Computed values

When a complex of oxygen in an interstitial position and a substitutional aluminum atom in diamond cubic Si (No. 227) (charge 0, spin 1/2, about Cs symmetry, nucleus: Si with 4 Si at 2.36 to 2.37 Å, 3.66 Å from the atom with the most spin, mean of 2 alike) is calculated with PBEsol on HSE06 geometries (remark: this charge is never the stable one; probably depends on the cell's size; sensitive to the k-mesh), the Voronoi atomic spin population ρ is 0.018 electrons.

We ran DD-PBE0 on HSE06 geometries on F on C's site next to a vacancy of Si in 4H-SiC (P63mc) (4H polytype, charge +1, spin 1, on the hexagonal site of Si and the quasi-cubic site of C, about Cs symmetry, nucleus: F with 2 Si at 1.88 Å, part of the defect, 3.27 Å from the atom with the most spin) and found that its Voronoi atomic spin population ρ is 0.004 electrons.

We ran DD-PBE0 on HSE06 geometries on a substitutional iron impurity at the aluminum site in alpha-Al2O3 (No. 167) (charge 0, spin 5/2, about C3 symmetry, nucleus: Al with 6 O at 1.85 to 1.98 Å, 3.47 Å from the atom with the most spin, mean of 3 alike) and found that its Voronoi atomic spin population ρ is 0.003 electrons.

We ran r2SCAN on HSE06 geometries on a complex of a substitutional fluorine impurity at the oxygen site and a substitutional aluminum impurity at the hafnium site in monoclinic HfO2 (charge +1, spin 1/2, on the O site with 3 Hf at a mean 2.08 Å, about C1 symmetry, nucleus: O with 3 Hf at 2.05 to 2.15 Å, 2.67 Å from the atom with the most spin) (remark: a lower, rearranged state exists) and found that its Voronoi atomic spin population ρ is 0.085 electrons.